We ran PET-MAD-S 1.6+D3(BJ) (machine-learned potential) on tetragonal In3PAs2 (space group I-4m2, tetragonal) and found that its volume is 27.1 Å³/atom.